{"compound": "C4Si2Ta3Ti3", "space_group": "#164", "method": "BEEF-vdW", "density of states within about 0.4 eV of the Fermi level [states/eV per atom]": 0.352}
{"compound": "Al3Hf2Ru", "space_group": "#166", "method": "MN15-L", "density of states within about 0.4 eV of the Fermi level [states/eV per atom]": 0.708}
{"compound": "Al5CaRh", "space_group": "#123", "system": "lanthanum-for-calcium substitution (La_Ca), site fraction 1/4", "method": "WC", "density of states within about 0.4 eV of the Fermi level [states/eV per atom]": 0.324}
{"compound": "Co2HfSi2", "space_group": "I4/mmm", "system": "Nb substituting for Si, 1 in 10", "method": "DFT (PBEsol)", "density of states within about 0.4 eV of the Fermi level [states/eV per atom]": 0.621}
{"compound": "InGa4AlSb6", "space_group": "P2", "system": "neutral In-on-Ga antisite (site 2 of 2), 24-atom cell", "method": "evGW0@r²SCAN", "computed widest gap near the Fermi level [eV]": 0.992, "computed gap between filled and empty levels [eV]": 0.992}
{"compound": "(100) ScTeY surface", "space_group": "#129", "system": "thickness t = 12.6 Å", "method": "PET-OMat-S (machine-learned potential)", "surface energy [J/m2]": 0.8}
{"compound": "IrSiY2", "space_group": "#5", "system": "silver-for-iridium substitution (Ag_Ir), site fraction 1/7", "method": "DFT-LDA", "remark": "doubtful: it includes the strain energy of another functional's geometry", "substitution energy [eV]": 1.2}
{"compound": "Mn7Fe", "space_group": "Fm-3m", "system": "neutral Mn vacancy (next to 12 Mn), 32-atom cell", "method": "DFT (r2SCAN)", "density of states within about 0.4 eV of the Fermi level [states/eV per atom]": 0.790, "spin polarisation near the Fermi level [%]": -58.33, "largest spin moment on one atom [μB]": 3.932}
{"compound": "(100) CoFe8 surface", "space_group": "#139", "system": "thickness t = 8.4 Å", "method": "DFT (r2SCAN)", "work function [eV]": 3.7}
{"compound": "In2Mg4N", "space_group": "#141", "method": "DFT (r2SCAN)", "density of states within about 0.4 eV of the Fermi level [states/eV per atom]": 0.149}
{"compound": "Ga3P2As", "space_group": "Cc", "system": "(010) surface, 11.7 Å film", "method": "HISS", "ionization energy [eV]": 5.9}
{"compound": "(10-10) GdLa2O3 surface", "space_group": "#164", "system": "thickness t = 12.2 Å", "method": "HSEsol", "net magnetic moment [μB/atom]": 1.2}